DFT results

V2WO8 (P2)
functional: PBEsol
remark: doubtful: it relaxed to a cell whose proportions differ from the given one's by over 8%
mean electron mass: 0.76 electron masses

Al8C4S3O (R3m)
functional: HSE06
calculated band gap: 1.23 eV

GeSi2C2Sn (P3m1), (11-20) surface, 6.9 Å film
functional: LDA
electron affinity: 4.48 eV

B2 AlFe, (110) facet, 8.0 Å slab
functional: PBE
net moment: 0.68 μB per atom

Sr2Cu6P5 (I4/mmm), (101) facet, 4.1 Å slab
functional: PBE
density of states within about 0.2 eV of the Fermi level: 0.270 states/eV per atom

CuSc (Cmcm), (010) surface, 19.8 Å film
functional: LDA (VWN)
calculated band gap: 0.00 eV
experimental value: bulk CuSc (CsCl type, Pm-3m): band gap 0 eV (a metal, no gap)

ordered Cd0.4Hg0.6Se0.2Te0.8 (Imm2), (100) facet, 4.6 Å slab
functional: PBE
surface energy: 0.11 J/m²

A15 Nb3Ge (Pm-3n)
functional: PBEsol
lattice constant a: 5.106 Å
experimental value: a = 5.15 Å (A15)